Calculated properties

a-SiO2 (4.1 OH/nm²), band of the bend of OH bonded to Si (mixed with the Si-O stretch of OH bonded to Si; the 3rd highest in wavenumber of 4 such; 2 modes per cell), simulation cell of 1.5 nm² by DFT (PBEsol) (remark: not checked against measurements; one small patch, and a learned potential made the glass) => IR intensity per cell with the field normal to the surface 200 km/mol
otherwise clean Si(001)-2×1, band of the Ge-H stretch of GeH bonded to three Si (one mode per cell) at the reacting site before the step H* + H* → H2(g) (at the two atoms of one dimer (Si-H and Ge-H)), 2.4 nm² cell by rev-vdW-DF2 (remark: not checked against measurements) => IR intensity per cell with the field normal to the surface 19 km/mol
β-Si3N4(0001) with 6.0 NH2 and 6.0 NH per nm², band of the bend of CH bonded to two C and Hf (the 5th highest in wavenumber of 5 such; 3 modes per cell) at the reacting site after the step N-H* + HfCp(NMe2)3 → N-Hf(C5H5)(NMe2)2* + HNMe2, 1.5 nm² cell by DFT (PBEsol) (remark: not checked against measurements; the product may have lower forms; rough, from few k-points) => I_IR per cell (in-plane, x + y) 160 km/mol